DFT results

r2SCAN meta-GGA run on H interstitial in an amorphous In-Ga mixed oxide (In:Ga = 1:1 by moles of metal), in charge state -1, bonded as H–O(In)3 with O–In distances 2.13, 2.26, 2.56 Å, next O 1.97 Å from H (remark: a learned potential made the glass; this method's wavenumbers just missed their lab check) finished: O-H stretching vibration wavenumber without anharmonic correction = 3485 1/cm, O-H bond length = 0.979 angstrom, H Bader charge = 0.61 e
r2SCAN meta-GGA run on H interstitial in an amorphous Ga-Zn mixed oxide (Ga:Zn = 2:1 by moles of metal), q = -1, H attached to an O that binds Ga at 1.85 Å and 1.97 Å, with the second-nearest O 1.91 Å from H (remark: a learned potential made the glass; this method's wavenumbers just missed their lab check) finished: O-H stretching vibration wavenumber without anharmonic correction = 3366 1/cm, O-H bond length = 0.984 angstrom, H Bader charge = 0.64 e